## CaBe2Ge2-type LaNi2As2, (100) facet, 6.3 Å film
PBE results
remark: doubtful: it includes the strain energy of another functional's geometry
surface energy: 0.93 J m-2